Calculated properties

compound  space group  system  functional  remark  result
ordered Al2S1.5Se1.5  P2/m  +0.75% strain applied along the [100] axis  PBE+D3(BJ)  -  total energy per atom referenced to zero strain 0.424 meV/atom; tension-positive uniaxial stress 0.959 GPa
GeSi2O6  C2  (001) in-plane biaxial strain of +1.2%  PBEsol  -  total energy per atom referenced to zero strain 0.806 meV/atom; mean in-plane stress σ∥ (positive = tensile) 0.839 GPa
SnPtS4  -  two-dimensional structure, isotropic in-plane strain of +2.4%  SevenNet-l3i5+D3(BJ) (machine-learned potential)  -  total energy per atom referenced to zero strain 10.59 meV/atom; mean normal membrane stress (tension positive) 1.827 N/m
YbMg2Sb2  P-3m1  -0.75% biaxial strain in the (0001) plane  PET-OMat-S (machine-learned potential)  doubtful: it relaxed to a cell whose proportions differ from the given one's by over 8%  total energy per atom referenced to zero strain 0.827 meV/atom; mean in-plane stress σ∥ (positive = tensile) -0.650 GPa
InGa3As2Sb2  Cmm2  (001)-plane biaxial strain: +2%, cell clamped out of plane  SevenNet-0 (machine-learned potential)  -  total energy per atom referenced to zero strain 6.423 meV/atom; mean in-plane stress σ∥ (positive = tensile) 1.756 GPa
Co3Cu4Pt  P3m1  (0001) in-plane biaxial strain of +0.8%  EAM (force field)  -  total energy per atom referenced to zero strain 1.311 meV/atom; mean in-plane stress σ∥ (positive = tensile) 2.181 GPa
Ta2O5  Cmmm  (100) in-plane biaxial strain of -1%  PBEsol  -  total energy per atom referenced to zero strain 4.561 meV/atom; mean in-plane stress σ∥ (positive = tensile) -5.105 GPa
TiSnS4  Imma  (001) in-plane biaxial strain of -4.5%  PET-OMAD-S (machine-learned potential)  -  total energy per atom referenced to zero strain 24.52 meV/atom; mean in-plane stress σ∥ (positive = tensile) -4.567 GPa